- Cu substituting for Al at the asymmetric 31° grain boundary (-5 -3 4)/(-3 2 1) in θ-CuAl2, most stable configuration found, antisite areal density 7.25 nm⁻²: PBEsol (remark: not checked against measurements; may depend on the cell's size) mean energy of segregation per antisite defect from a substitutional lattice site in bulk CuAl₂ (negative if exothermic) -0.60 eV